Calculated properties

FeMnPd₂ (P4/mmm) was studied in r2SCAN, where its theoretical density equals 9.32 g cm⁻³, its E_compound − E_competing phases equals 91 meV atom⁻¹, its energy of cohesion equals 4.28 eV per atom and its N(EF) equals 0.57 per eV per atom.

Within PBEsol, As₃CrV₂Zr₃ (I4/mmm) is found to have a theoretical density of 7.48 g cm⁻³, an E_compound − E_competing phases of 44 meV atom⁻¹ and a N(EF) of 0.72 per eV per atom.

Ga₃Te₂ (C2/m) was studied in r²SCAN+rVV10, where its theoretical density equals 5.36 g cm⁻³, its E_compound − E_competing phases equals 172 meV atom⁻¹, its energy of cohesion equals 2.98 eV per atom and its N(EF) equals 0.01 per eV per atom.

Within r2SCAN, Cr₂GeO₅ (C2/c) is found to have a theoretical density of 5.44 g cm⁻³, an E_compound − E_competing phases of 50 meV atom⁻¹ and an energy of cohesion of 5.29 eV per atom.

CrPa₂Si₂ (C2/c) was studied in r2SCAN, where its theoretical density equals 9.69 g cm⁻³, its E_compound − E_competing phases equals 5 meV atom⁻¹, its energy of cohesion equals 5.52 eV per atom and its N(EF) equals 0.91 per eV per atom.

Ti3VMn2C (F-43m) was studied in r2SCAN, where its theoretical density equals 5.54 g cm⁻³, its E_compound − E_competing phases equals 96 meV atom⁻¹, its energy of cohesion equals 5.02 eV per atom and its N(EF) equals 0.96 per eV per atom.

Within r2SCAN, Ba3Zn2O5 (Cmcm) is found to have a theoretical density of 5.91 g cm⁻³, an E_compound − E_competing phases of 53 meV atom⁻¹ and an energy of cohesion of 4.65 eV per atom.

CoMg₄Ni (F4̄3m) was studied in r2SCAN, where its theoretical density equals 3.48 g cm⁻³, its E_compound − E_competing phases equals 79 meV atom⁻¹, its energy of cohesion equals 2.69 eV per atom and its N(EF) equals 0.48 per eV per atom.